Computed values

rev-vdW-DF2 predicts that the band of the O-H stretch of OH bonded to Hf and Si (one mode per cell) at the reacting site before the step O-H* + O-Hf(OMe)3* → (O)2Hf(OMe)2* + MeOH (earlier: Hf(OMe)4 monomer binds at O-H and loses OMe as MeOH) on amorphous SiO2 surface with 4.1 OH groups per nm² (1.5 nm² cell) (remark: not checked against measurements; one small patch, and a learned potential made the glass) has an integrated IR absorption intensity per cell, polarised along the surface normal of 4.7 km/mol.